Within DFT (PBEsol), TiO2 in its rutile form ((100) film at 0% biaxial strain, space group I212121, the ideal rutile cell's axes) (remark: the same calculation in r2SCAN+rVV10 missed its lab check; its symmetry isn't settled; r2SCAN+rVV10 missed a lab check of how strain shifts anatase's soft mode; undoped rutile TiO2 comes out much too soft) is found to have a soft-mode share of the a-axis lattice permittivity of 0.93 and a b-axis soft-mode contribution normalized to the b-axis ionic dielectric constant of 0.93.
a perovskite-type SrTiO3/BaTiO3 superlattice with (111) interfaces (1 and 3 cation planes in turn, stress-free, space group R3m, pseudocubic axes a ≤ b ≤ c) was studied in r2SCAN+rVV10 (remark: this method missed its lab check; the cell is polar, so this may be a frozen ferroelectric's response; omits the quantum motion that keeps real SrTiO3 non-polar), where its soft-mode share of the a-axis lattice permittivity equals 0.29 and its b-axis soft-mode contribution normalized to the b-axis ionic dielectric constant equals 0.29.